DFT results

bare Si0.5Ge0.5(100), with buckled dimers (p(2×2)), surface Ge atom (bonded to 3 Si, and to Sn of the adsorbate; 0.5 Å below the adsorbate-free surface's top heavy atom) beside reacted Sn(NMe2)4 (split into C6H18N3Sn (on Ge and Si) and C2H6N (on Si)), coverage 0.82 per nm² by r2SCAN on r2SCAN+rVV10 geometries (remark: one random arrangement of the alloy; other products may be lower) → Bader charge of Ge (ground state) -0.39 e, Bader charge of Ge (with the core hole, counting its charge) -0.93 e